Calculated properties

a capacitor stack at 0 V (film: wurtzite AlN (0001), both electrodes: Re (0001)) (8 cation planes thick, hcp Re strained to fit the film, abrupt single-domain model, at the interface that the polarization points away from) was studied in r2SCAN+rVV10 (remark: not checked against measurements), where its areal density of contacts from the film's N to the electrode's Re equals 20.0 per nm², its shortest length of contacts from the film's N to the electrode's Re equals 2.19 Å, its mean length of contacts from the film's N to the electrode's Re equals 2.38 Å, its areal density of contacts from the film's Al to the electrode's Re equals 28.0 per nm², its shortest length of contacts from the film's Al to the electrode's Re equals 2.79 Å and its mean length of contacts from the film's Al to the electrode's Re equals 3.05 Å.